{"compound": "gaseous LiF", "system": "name: lithium fluoride", "method": "ωB97M-V//ωB97X-D3(BJ)", "Li 2s component of the MO hosting the attached electron after geometry relaxation of the anion [%]": 70, "proportion of the additional electron's orbital in the relaxed negative ion not described by the free atoms' occupied shells [%]": 29, "r_rms (added-electron orbital, anion at its optimized geometry) [Å]": 3.7}